{"compound": "ordered CdSe₀.₇₅S₀.₂₅", "space_group": "No. 221", "system": "neutral selenium on the sulfur site, 32-atom simulation cell", "method": "PBE", "DOS within ~0.4 eV of EF [states/eV per atom]": 0.148}
{"compound": "GaSBr", "space_group": "No. 59", "system": "neutral gallium vacancy, 24-atom simulation cell", "method": "PBE+D3(BJ)", "total magnetization of the cell [μ_B]": 1, "maximum site-projected spin moment [μ_B]": 0.179}
{"compound": "InBi (indium bismuthide)", "space_group": "No. 194", "system": "(112̄0) face, 8.7 Å thick", "method": "PET-OMAD-S (machine-learned potential)", "surface formation energy [J/m2]": 0.18}
{"compound": "PdTe₂ (palladium ditelluride)", "space_group": "No. 205", "system": "neutral tellurium vacancy, 24-atom simulation cell", "method": "PBEsol", "theoretical HOMO-LUMO gap [eV]": 0.000}
{"compound": "GeBi₂Sb₂Te₇", "space_group": "No. 156", "system": "lead on the bismuth site (site 1 of 2), 1 out of 6", "method": "SevenNet-0 (machine-learned potential)", "remark": "doubtful: it includes the strain energy of another functional's geometry", "energy of substitution [eV]": -0.09}
{"compound": "RuNbO₄", "space_group": "No. 65", "method": "PBEsol", "wavenumber of the lowest-lying optical phonon at the Brillouin zone centre (negative if imaginary) [cm⁻¹]": -182.4}
{"compound": "hexagonal ReB2", "space_group": "P63/mmc", "system": "(10-10) surface, 5.0 Å film", "method": "PBEsol", "surface formation energy [J/m2]": 3.42}
{"compound": "InTe", "space_group": "R3m", "system": "sheet, 3 layers", "method": "r²SCAN", "effective mass of electrons [m0]": 0.32}
{"compound": "TlBiSe₂ (thallium bismuth selenide)", "space_group": "No. 166", "system": "neutral bismuth on the thallium site, (0001) biaxial strain ε = +1.2% (indexed on the ordered crystal's axes), 28 atoms per cell", "method": "HSE06", "remark": "doubtful: the step to a band edge, which was taken from another method's bands, may not hold here", "theoretical widest gap in the density of states around EF [eV]": 0.313, "theoretical HOMO-LUMO gap [eV]": 0.000}
{"compound": "In₂MnFeO₆", "space_group": "No. 187", "system": "neutral indium vacancy, 30-atom simulation cell", "method": "PBE", "remark": "not the ground state", "average outward relaxation of the first-neighbor shell around the defect [Å]": 0.305, "largest displacement magnitude among host-lattice atoms [Å]": 0.383}
{"compound": "ordered TaAs₀.₅P₀.₅", "space_group": "No. 44", "method": "PBE+SOC", "theoretical band gap [eV]": 0.00}
{"compound": "SnGeCSi5", "space_group": "P1", "system": "Al substituting for Ge, 1 in 4", "method": "LDA", "DOS within ~0.4 eV of EF [states/eV per atom]": 0.131}
{"compound": "Au₂Cu₅", "space_group": "No. 12", "method": "PET-OMat-S (machine-learned potential)", "wavenumber of the lowest-lying optical phonon at the Brillouin zone centre (negative if imaginary) [cm⁻¹]": 62.03}
{"compound": "BN (boron nitride)", "space_group": "No. 187", "method": "rev-vdW-DF2", "length of lattice vector a [Å]": 2.511, "experimental value": "a = 2.504, c = 6.674 Å (α-BN, graphite type)"}
{"compound": "NbW2MoS8", "space_group": "P3m1", "system": "neutral S vacancy (site 5 of 8), 36-atom cell", "method": "r²SCAN+D3(BJ)", "average outward relaxation of the first-neighbor shell around the defect [Å]": 0.005, "largest displacement magnitude among host-lattice atoms [Å]": 0.104}
{"compound": "CSi₉", "space_group": "No. 119", "system": "magnesium on the silicon site (site 1 of 5), 1 out of 45", "method": "PBE", "lattice constant c [Å]": 26.58, "average nearest-neighbor distance at the 4-coordinate dopant site [Å]": 2.499, "change in cell volume per atom [%]": -0.119}
{"compound": "SnSi5C6", "space_group": "P3m1", "method": "PBEsol", "bulk modulus [GPa]": 201}
{"compound": "Na2S", "space_group": "Fm-3m", "system": "(110) surface, 11.3 Å film", "method": "PBE", "remark": "doubtful: it includes the strain energy of another functional's geometry", "surface formation energy [J/m2]": 0.40}
{"compound": "Pd₇Se₂", "space_group": "No. 14", "method": "PBEsol", "DOS within ~0.4 eV of EF [states/eV per atom]": 0.561}
{"compound": "α-quartz germanium dioxide(0001) slab", "space_group": "No. 154", "system": "7.6 Å thick", "method": "GLLB-SC", "theoretical minimum direct energy gap [eV]": 5.431, "experimental value": "bulk GeO2 (hexagonal, quartz type, P3121): band gap 6.6 eV"}
{"compound": "YN (yttrium nitride)", "system": "(001)-oriented slab, roughly 7 Å in thickness, outermost Y sites occupied by In", "method": "r²SCAN", "remark": "doubtful", "DOS within ~0.2 eV of EF [states/eV per atom]": 0.169}
{"compound": "TaMoCo₄", "space_group": "No. 216", "system": "gold on the cobalt site, 1 out of 16", "method": "PBEsol", "length of lattice vector a [Å]": 6.644, "average nearest-neighbor distance at the 6-coordinate dopant site [Å]": 2.454, "change in cell volume per atom [%]": 2.958}
{"compound": "Na2O", "space_group": "Fm-3m", "system": "Li substituting for Na, 1 in 32", "method": "HSE06@PBE", "theoretical widest gap in the density of states around EF [eV]": 3.628, "theoretical HOMO-LUMO gap [eV]": 3.628}
{"compound": "CrSnO₄", "space_group": "No. 65", "method": "PBEsol", "magnetic moment [μ_B/atom]": 0.33}
{"compound": "CoPdAs", "space_group": "No. 62", "method": "PET-OMat-S (machine-learned potential)", "Voigt–Reuss–Hill shear modulus [GPa]": 46.84, "E_Hill [GPa]": 128.3}
{"compound": "YPbPSe", "space_group": "No. 123", "system": "neutral native yttrium interstitial, 32-atom supercell, referenced to the pure elements", "method": "PBE", "ΔEf [eV]": 1.92}
{"compound": "Fe₂CoNi₃B₆", "space_group": "No. 38", "system": "palladium on the nickel site (site 2 of 2), 1 out of 6", "method": "PET-OMat-S (machine-learned potential)", "energy of substitution [eV]": 1.11}
{"compound": "BaSr2P2O8", "space_group": "R-3m", "system": "Y substituting for Sr, 1 in 4", "method": "PBE", "theoretical widest gap in the density of states around EF [eV]": 4.037, "theoretical HOMO-LUMO gap [eV]": 0.190}
{"compound": "RuP (ruthenium monophosphide)", "system": "(100)-oriented slab, with a thickness of about 8 Å", "method": "PBEsol", "length of lattice vector a [Å]": 3.112, "lattice constant b [Å]": 6.151, "average nearest-neighbor distance [Å]": 2.315, "out-of-plane distance between the outermost atoms [Å]": 7.356}
{"compound": "AgCuO", "space_group": "No. 67", "system": "neutral silver vacancy, 24-atom simulation cell", "method": "PBE", "average outward relaxation of the first-neighbor shell around the defect [Å]": -0.099, "largest displacement magnitude among host-lattice atoms [Å]": 0.100}
{"compound": "ordered Ge₁.₅Si₁.₅N₄", "space_group": "No. 174", "system": "carbon on the nitrogen site (next to 3 Si), doped with 6.25% carbon", "method": "PBE", "length of lattice vector a [Å]": 7.956, "lattice constant c [Å]": 3.013, "average nearest-neighbor distance at the 3-coordinate dopant site [Å]": 1.834, "change in cell volume per atom [%]": 1.531}
{"compound": "TiS₂ (titanium disulfide)", "space_group": "No. 164", "method": "r²SCAN", "remark": "doubtful: it includes the strain energy of another functional's geometry", "formation energy from the elements [eV per atom]": -1.49, "experimental value": "formation enthalpy -97.3 kcal/mol (α, 298 K)"}